DFT results

gaseous Pt(MeCp)Me2, name: dimethyl(methylcyclopentadienyl)platinum
functional: ωB97M-V without VV10//ωB97X-D3(BJ)
remark: not checked against measurements
mean static electronic polarizability: 19.8 Å³

gaseous Al(iBu)Cl2, name: dichloro(isobutyl)aluminium
functional: ωB97M-V without VV10//ωB97X-D3(BJ)
remark: not checked against measurements
mean static electronic polarizability: 15.1 Å³

gaseous Ta(SiMe3)F4, name: tetrafluoro(trimethylsilyl)tantalum
functional: ωB97M-V without VV10//ωB97X-D3(BJ)
remark: not checked against measurements
mean static electronic polarizability: 16.3 Å³

gaseous GeMeI2, name: diiodo(methyl)germanium
functional: ωB97M-V without VV10//ωB97X-D3(BJ)
remark: not checked against measurements
mean static electronic polarizability: 18.1 Å³

gaseous MoOClBr, name: bromochlorooxomolybdenum
functional: ωB97M-V without VV10//ωB97X-D3(BJ)
remark: not checked against measurements
mean static electronic polarizability: 11.5 Å³

gaseous AlMe(iPr), name: isopropyl(methyl)aluminium
functional: ωB97M-V without VV10//ωB97X-D3(BJ)
remark: not checked against measurements
mean static electronic polarizability: 14.3 Å³

gaseous CFCl2, name: dichlorofluoromethyl radical
functional: ωB97M-V without VV10//ωB97X-D3(BJ)
remark: not checked against measurements
mean static electronic polarizability: 6.49 Å³

gaseous CFI3, name: fluorotriiodomethane
functional: ωB97M-V without VV10//ωB97X-D3(BJ)
remark: not checked against measurements
mean static electronic polarizability: 17.3 Å³

gaseous SiFBrI2, name: bromofluorodiiodosilane
functional: ωB97M-V without VV10//ωB97X-D3(BJ)
remark: not checked against measurements
mean static electronic polarizability: 16.9 Å³

gaseous WO3, name: tungsten trioxide
functional: ωB97M-V without VV10//ωB97X-D3(BJ)
remark: not checked against measurements
mean static electronic polarizability: 6.61 Å³

gaseous WF6(NMe3), name: hexafluoro(trimethylamine)tungsten
functional: ωB97M-V without VV10//ωB97X-D3(BJ)
remark: not checked against measurements
mean static electronic polarizability: 14.1 Å³

gaseous HCl, name: hydrogen chloride
functional: ωB97M-V without VV10//ωB97X-D3(BJ)
remark: not checked against measurements
mean static electronic polarizability: 2.62 Å³

gaseous Ga(OMe)2, name: dimethoxogallium
functional: ωB97M-V without VV10//ωB97X-D3(BJ)
remark: not checked against measurements
mean static electronic polarizability: 10.5 Å³

gaseous AgH, name: silver monohydride
functional: ωB97M-V without VV10//ωB97X-D3(BJ)
remark: not checked against measurements
mean static electronic polarizability: 5.29 Å³

gaseous NiCl2(NH3), name: amminedichloronickel
functional: ωB97M-V without VV10//ωB97X-D3(BJ)
remark: not checked against measurements
mean static electronic polarizability: 10.1 Å³

gaseous RuF2(CO)2, name: dicarbonyldifluororuthenium
functional: ωB97M-V without VV10//ωB97X-D3(BJ)
remark: not checked against measurements; a ground state's spin is unsure
mean static electronic polarizability: 9.08 Å³

gaseous SeOF3, name: trifluorooxoselenium
functional: ωB97M-V without VV10//ωB97X-D3(BJ)
remark: not checked against measurements
mean static electronic polarizability: 5.71 Å³

gaseous Ir(N2), name: (dinitrogen)iridium
functional: ωB97M-V without VV10//ωB97X-D3(BJ)
remark: not checked against measurements
mean static electronic polarizability: 8.96 Å³

gaseous In(Me-amd), name: (N,N'-dimethylacetamidinato)indium
functional: ωB97M-V without VV10//ωB97X-D3(BJ)
remark: not checked against measurements
mean static electronic polarizability: 17.1 Å³

gaseous TiFCl2, name: dichlorofluorotitanium
functional: ωB97M-V without VV10//ωB97X-D3(BJ)
remark: not checked against measurements
mean static electronic polarizability: 9.08 Å³

gaseous GaF3(NCMe), name: (acetonitrile)trifluorogallium
functional: ωB97M-V without VV10//ωB97X-D3(BJ)
remark: not checked against measurements
mean static electronic polarizability: 8.08 Å³

gaseous Ga(OEt)3, name: triethoxogallium
functional: ωB97M-V without VV10//ωB97X-D3(BJ)
remark: not checked against measurements
mean static electronic polarizability: 16.9 Å³

gaseous AlCl(NEtMe), name: chloro(ethylmethylamido)aluminium
functional: ωB97M-V without VV10//ωB97X-D3(BJ)
remark: not checked against measurements
mean static electronic polarizability: 14.1 Å³

gaseous NiHCl, name: chlorohydridonickel
functional: ωB97M-V without VV10//ωB97X-D3(BJ)
remark: not checked against measurements
mean static electronic polarizability: 6.72 Å³

gaseous SiHI, name: iodosilylene
functional: ωB97M-V without VV10//ωB97X-D3(BJ)
remark: not checked against measurements
mean static electronic polarizability: 10.2 Å³

gaseous Bi(OMe)3, name: trimethoxobismuth
functional: ωB97M-V without VV10//ωB97X-D3(BJ)
remark: not checked against measurements
mean static electronic polarizability: 13.7 Å³

gaseous ZnHCl, name: chlorohydridozinc
functional: ωB97M-V without VV10//ωB97X-D3(BJ)
remark: not checked against measurements
mean static electronic polarizability: 5.90 Å³

gaseous BeCl2, name: beryllium dichloride
functional: ωB97M-V without VV10//ωB97X-D3(BJ)
remark: not checked against measurements
mean static electronic polarizability: 6.24 Å³

gaseous SeH(NH2), name: amidohydridoselenium
functional: ωB97M-V without VV10//ωB97X-D3(BJ)
remark: not checked against measurements
mean static electronic polarizability: 5.91 Å³

gaseous SiMe3(OMe), name: methoxytrimethylsilane
functional: ωB97M-V without VV10//ωB97X-D3(BJ)
remark: not checked against measurements
mean static electronic polarizability: 11.9 Å³

gaseous Ni(EtCp)F, name: (ethylcyclopentadienyl)fluoronickel
functional: ωB97M-V without VV10//ωB97X-D3(BJ)
remark: not checked against measurements
mean static electronic polarizability: 14.6 Å³

gaseous Ir(acac)2, name: bis(acetylacetonato)iridium
functional: ωB97M-V without VV10//ωB97X-D3(BJ)
remark: not checked against measurements
mean static electronic polarizability: 27.9 Å³